* monoclinic Sr5Mn4O13C (Pm): r2SCAN+U calculated least direct gap 2.08 eV
* triclinic C30H22N2S6 (P-1): HSE06 hybrid DFT calculated least direct gap 0.58 eV, calculated band gap with spin-orbit coupling 0.58 eV, calculated least direct gap with spin-orbit coupling 0.58 eV
* rhombohedral AgCaTeBr (R-3m): HSE06 hybrid DFT calculated least direct gap 2.59 eV, calculated band gap with spin-orbit coupling 2.34 eV, calculated least direct gap with spin-orbit coupling 2.34 eV
* monoclinic FeCoLaSrO6 (Cm): HSE06 hybrid DFT calculated least direct gap 1.70 eV